Formula; Symmetry; Method; Magnetic moment [μB per atom]
tetragonal BeMgSe2; No. 122; r²SCAN+rVV10; 0.0